DFT results

PbF<sub>4</sub> in P4/nbm by r²SCAN+rVV10 => theoretical density 7.34 g cm⁻³, signed distance to the hull of all other phases (positive above) 44 meV atom⁻¹, cohesive energy (E<sub>coh</sub>) 3.39 eV/atom [lab value: PbF4 (I4/mmm): density 6.7 g/cm³, cohesive energy 3.02 eV per atom (heats of formation)]
CsRbKTe<sub>3</sub> in Amm2 by r²SCAN+rVV10 => theoretical density 3.77 g cm⁻³, cohesive energy (E<sub>coh</sub>) 2.68 eV/atom
CuGaGeS<sub>4</sub> in I-4 by HSEsol => total magnetic moment per atom 0.00 μB/atom
MnCo<sub>6</sub>Sb in P-6m2 by r²SCAN => total magnetic moment per atom 1.66 μB/atom
CrZn2 in P6/mmm by GGA-PBE => volume 14.4 Å³/atom
Sr<sub>2</sub>ZnP<sub>2</sub> in Cmc2<sub>1</sub> by LAK => volume 26.6 Å³/atom
NaWMoO<sub>6</sub> in P4mm by r²SCAN => incompressibility 232 GPa, shear modulus G 120 GPa, elastic modulus 307 GPa
Ag<sub>2</sub>MgFe<sub>2</sub>S<sub>5</sub> in Cm by r²SCAN => ΔE<sub>f</sub> -0.64 eV/atom
VO(OH) in Pc by r²SCAN+U => maximum atomic magnetic moment μ<sub>max</sub> 1.50 μ_B, μ_0M_s 0.00 T, energy advantage of parallel spin alignment over the best alternative arrangement -13 meV per magnetic atom
Li<sub>4</sub>GeO<sub>4</sub> in C2 by HSE => theoretical band-gap energy 6.09 eV
LiLuBr<sub>4</sub> in P2/c by r²SCAN+rVV10 => volume 27.8 Å³/atom
BaNb2O6 in Amm2 by r²SCAN => theoretical density 5.38 g cm⁻³, signed distance to the hull of all other phases (positive above) 63 meV atom⁻¹, cohesive energy (E<sub>coh</sub>) 6.61 eV/atom [lab value: BaNb2O6 (orthorhombic): density 5.44 g/cm³ (298 K)]
LiPdCl<sub>3</sub> in R3c by r²SCAN+rVV10 => ΔE<sub>f</sub> -1.23 eV/atom
PtGeSe in Pca2<sub>1</sub> by r²SCAN+rVV10 => shear modulus G 79 GPa, elastic modulus 200 GPa
RbBa<sub>2</sub>IO<sub>6</sub> in Fm-3m by HSE => theoretical minimum direct energy gap 4.96 eV
Sr<sub>3</sub>Mn<sub>2</sub>Sb<sub>2</sub>Te<sub>2</sub> in R3m by r²SCAN => volume 32.6 Å³/atom